Calculated properties

[r2SCAN] intermetallic BaIrAgIn₂ [I4mm, tetragonal]: energy of formation = -0.3 eV per atom
[LDA] lead hafnium ruthenium oxide Pb₂HfRuO₆ [I4/m, tetragonal] (remark: doubtful: it includes the strain energy of another functional's geometry): energy of formation = -2.2 eV per atom
[r2SCAN] MgAgP [P-62m] (remark: doubtful: it includes the strain energy of another functional's geometry): energy of formation = -0.3 eV per atom
[PBE] magnesium iron boride MgFe₃B₂ [P6₄22, hexagonal]: energy of formation = -0.2 eV per atom
[PBE] thortveitite-type Cd₂V₂O₇: energy of formation = -2.0 eV per atom
[rSCAN] tin lead silicide Sn₂Pb₃Si₃ [Cm, monoclinic] (remark: doubtful: it includes the strain energy of another functional's geometry): energy of formation = 0.3 eV per atom
[AM05] ZrCo6Ge3Si3 [P-6m2] (remark: doubtful: it includes the strain energy of another functional's geometry): energy of formation = -0.6 eV per atom
[MACE-MPA-0 (machine-learned potential)] LaHfNO₂ [Pmma, orthorhombic]: energy of formation = -2.8 eV per atom
[PET-OMAD-S (machine-learned potential)] intermetallic Rb₅Ag₃ [P3m1, trigonal]: energy of formation = 0.2 eV per atom
[r2SCAN] hafnium zirconium niobium nitride Hf₂Zr₃NbN₆ [P3m1, trigonal] (remark: doubtful: it includes the strain energy of another functional's geometry): energy of formation = -1.8 eV per atom
[PBEsol] intermetallic TaNbCo₄ [F4̄3m, cubic]: energy of formation = -0.2 eV per atom
[r2SCAN] intermetallic CoFe [R3̄m, rhombohedral] (remark: doubtful: it includes the strain energy of another functional's geometry): energy of formation = 0.0 eV per atom